Simulation summary

formula, symmetry, case, method, lowest optical phonon frequency at Γ (imaginary shown as negative) [cm^-1]
CoNb2O6, C2/m, -, PET-OMat-S (machine-learned potential), -84.15
tetragonal Zn₄Sb₂S, I4/mmm, -, PET-MAD-S 1.6 (machine-learned potential), -89.80
Pt2Ir3Al5, P4/mmm, -, MACE-MPA-0 (machine-learned potential), 38.44
trigonal Zn₂CdSeTe₂, P3m1, -, PBEsol, 31.27
α-NbO2, I41/a, +1.2% shear strain between [001] and [110], PBEsol, 65.28
C10H6Cl2N2S2, P-1, -, r²SCAN+D3(BJ), 49.98
rhombohedral ZrLa₂CaO₆, R3̄, -, MACE-MPA-0 (machine-learned potential), 92.74
tetragonal Ga₄Li₃NiCa₂, P4̄m2, -, PBEsol, 50.80